DFT results

| crystal | symmetry | case | theory | remark | result |
|---|---|---|---|---|---|
| 2H-AlN | - | nitrogen-site germanium, charge -1, atom: Ge with 4 Al at 2.20 to 2.23 Å, part of the defect | HSE06 ΔSCF on r2SCAN geometries | such values missed their lab check | core-level Ge 2p binding-energy shift (relative to Ge on Al's site at charge +1) -5.90 eV |
| gaseous Al(CF3)3 | - | - | PBE0-D3(BJ) | - | Al-C distance (centre to ligand) 2.020 Å; intrinsic atomic orbital charge on the central Al 1.00 e; Bader charge on the central Al 2.29 e |
| the gas-phase dissociative ionization e⁻ + SiCpCl → SiCl + Cp⁺ + 2 e⁻ | - | - | PBE0-D3(BJ)//ωB97X-D3(BJ) | not checked against measurements | thermochemical threshold energy at 0 K 11.44 eV |
| gas-phase reaction Mg(OEt)2 + NH3 → Mg(NH2)(OEt) + EtOH | - | - | ωB97M(2)//PBE0-D3(BJ) | not checked against measurements | reaction enthalpy at 298 K 57.2 kJ/mol |
| reaction TiCpCl2* → TiCl2* + (Cp)* on N/Ti-terminated TiN(100) | - | - | r2SCAN+rVV10//rev-vdW-DF2 | this method puts whole depositions too far uphill | reaction energy (each species adsorbed separately) 1.00 eV |
| 6-atom Au cluster on bare W-terminated WC(0001) | - | lowest form found, unreacted with the surface | PBEsol | the same calculation in r2SCAN+rVV10 missed its lab check; a larger cell may hold a lower, longer shape | binding energy per atom against isolated adatoms (positive if bound) 0.13 eV; energy to detach one atom as an isolated adatom 0.21 eV; energy per atom relative to the bulk metal -0.44 eV; binding energy per atom against free atoms (positive if bound) 4.18 eV; energy to split into adsorbed clusters of 4 and 2 atoms 0.38 eV; energy to split into adsorbed clusters of 3 and 3 atoms 0.42 eV |
| a-SiO₂ terminated by OH at an areal density of 4.1 nm⁻² | - | band of the Si-O stretch of OH bonded to Si (mixed with the motion of the slab's own bonds; the higher in wavenumber of 2 such; one mode per cell) at the reacting site before the step O-H* + SiMe3Cl → O-SiMe2Cl* + CH4, 1.5 nm² cell | r2SCAN+rVV10 | such values missed their lab check in r2SCAN+rVV10; one small patch, and a learned potential made the glass | harmonic wavenumber 964 cm-1; harmonic wavenumber with D in place of H 944 cm-1 |
| post-reaction complex of the ligand exchange MoO₂Cl₂ + AlI₃ → MoO₂ClI + AlClI₂ in the gas phase | - | singlet | r2SCAN-D4//ωB97X-D3(BJ) | not checked against measurements | enthalpy at 298 K relative to the separated reactants -100.2 kJ/mol |
| bcc Mo(110) / 1 atomic plane of hcp Ru(0001) / bcc Mo(110) junction | - | listed from the bottom up, matched at 14:15:14 surface cells, strained by up to 1.8%, each crystal's close-packed rows turned from the last one's by 11° then 11° | r2SCAN | an idealized interface; a layer is distorted or partly rebuilt | interlayer spacing (between the Ru and the upper Mo) 2.19 Å; shortest Ru-Mo distance (between the Ru and the upper Mo) 2.47 Å |
| one In atom on free-standing graphene with a single C vacancy, at 6% biaxial tension | - | - | HSE06+rVV10 on r2SCAN+rVV10 geometries | not checked against measurements | barrier to pass through the sheet from where it lands 0.23 eV |
| clean copper (111) surface | - | reaction HexSH → C6H13S* + H* (by S-H scission; HexSH = hexanethiol), 0.88 nm² cell | r2SCAN+rVV10 | this method missed its lab check on barriers | transition-state energy (relative to the separated reactants) -0.98 eV |
| gaseous TaMe | - | name: methyltantalum | binary-encounter-Bethe (BEB) theory on Hartree-Fock orbitals with an ωB97M-V threshold | not checked against measurements; Hartree-Fock's electronic state may differ from DFT's | total electron-impact ionization cross section at 8 eV 0.284 Å²; total electron-impact ionization cross section at 10 eV 1.21 Å²; total electron-impact ionization cross section at 12 eV 2.23 Å²; total electron-impact ionization cross section at 15 eV 3.66 Å²; total electron-impact ionization cross section at 20 eV 5.77 Å²; total electron-impact ionization cross section at 30 eV 8.02 Å² |
| gas-phase dissociative ionization e⁻ + SiF3(NEt2) → SiF2(NEt2) + F⁺ + 2 e⁻ | - | - | PBE0-D3(BJ)//ωB97X-D3(BJ) | not checked against measurements | thermochemical threshold energy at 0 K 24.15 eV |
| 8-formula-unit anatase TiO₂ cell containing 2 substitutional Al_Ti and 2 interstitial H_i | - | lowest arrangement found, stress-free, space group P21 | HSE06 on r2SCAN+rVV10 geometries | not checked against measurements | computed band gap 3.77 eV |
| isolated neutral Ti–Bi diatomic system | - | lowest electronic state found | scalar-relativistic r2SCAN | - | highest occupied orbital energy (2.2 Å apart) -4.26 eV; highest occupied orbital energy (2.4 Å apart) -4.21 eV |
| loss of one Cl atom from adsorbed Zn(C₂H₅)Cl to the Ru(0001) surface, leaving Zn(C₂H₅)* and Cl* | - | - | harmonic transition-state theory on optB88-vdW//rev-vdW-DF2 | the same calculation in rev-vdW-DF2 missed its lab check on barriers; no saddle, as the path falls straight to the products; a reactant or product has no intact minimum | log10 of the backward rate constant in s⁻¹ (300 °C, per site at unit coverages) 4.0 |
| free-standing (001) slab of tetragonal (P42/nmc) Hf₀.₅Zr₀.₅O₂ with 6 cation layers | - | indexed on a 3.6 × 3.6 × 5.2 Å cell, Hf and Zr in alternate planes, with 1 × (O replaced by 2 F) on each face per 26 Å² cell | one-shot HSE06 on r2SCAN+rVV10 orbitals and geometries | not checked against measurements; the film left that phase as it relaxed, and what it became depends on the search; the k-mesh can miss a band edge | ionisation energy (mean of both faces) 8.94 eV; electron affinity (mean of both faces) 3.12 eV; computed band gap (counting any surface states) 5.82 eV |
| gaseous Al(NEt2) | - | name: (diethylamido)aluminium | ωB97X-D3(BJ) | - | zero-point energy 3.794 eV |
| fragmentation of surface-bound Mo(NH)Br₄ into surface-bound MoBr₄ and NH on the (001) face of beta-Mo₂N terminated by molybdenum and nitrogen | - | - | RPBE//rev-vdW-DF2 | this method puts whole depositions too far uphill | reaction energy (each species adsorbed separately) -0.42 eV |
| NiSi(010) (clean surface, Pnma indexing, b = shortest axis) | - | C atom (bonded to H and 2 C, and to Ni of the surface) of intact adsorbed acetylacetone (enol), coverage 0.89 per nm² | r2SCAN ΔSCF on r2SCAN+rVV10 geometries | its lab check passed, but had no case like this; the thin slab distorts; the surface is metastable, as it has a lower form | core-level C 1s binding energy (from the Fermi level, calibrated to one measured line) 284.70 eV |
| ZrPbO₃ | Pbam | lead-site beryllium, on the 4g site with 4 O neighbours at a mean 2.50 Å | r2SCAN | - | distance from the Be atom to its nearest neighbour, O (charge 0) 1.55 Å; displacement of the Be atom from the lattice site (charge 0) 1.37 Å; distance from the Be atom to its nearest neighbour, O (charge -2) 1.54 Å; displacement of the Be atom from the lattice site (charge -2) 1.52 Å |
| Al | Fm3̄m | Rh_Al at the (111) intrinsic stacking fault, relative to its site in the bulk | r2SCAN (VASP) | not checked against measurements; the reference site may not be converged | site energy (1.2 Å from the fault's middle, in hexagonal stacking) 0.075 eV; site energy (3.5 Å from the fault's middle, in cubic stacking) 0.116 eV; site energy (5.8 Å from the fault's middle, in cubic stacking) -0.060 eV; site energy (10.4 Å from the fault's middle, in cubic stacking) -0.028 eV |
| the gas-phase ion-pair formation e⁻ + Fe(NO)2 → Fe(NO)⁺ + NO⁻ + e⁻ | - | - | CCSD(T)//ωB97X-D3(BJ) | not checked against measurements | thermochemical threshold energy at 0 K 9.27 eV |
| amorphous 1:1:2 indium-gallium-zinc oxide | - | In atom (bonded to 5 O; 3.19 Å from the defect) at interstitial H (charge -1; as a hydroxyl; nearest metals Zn at 2.3 Å, Zn at 2.5 Å, Zn at 2.6 Å, In at 2.9 Å and Zn at 2.9 Å) | LAK on r2SCAN geometries | such values missed their lab check, which had only other elements; a learned potential made the glass; it may ionize in a larger cell; metals trap two of the electrons, and in HSE06 such forms are almost never as stable as charge +1; includes a lasting rearrangement of the glass | quadrupole coupling C_Q of ¹¹⁵In 219 MHz |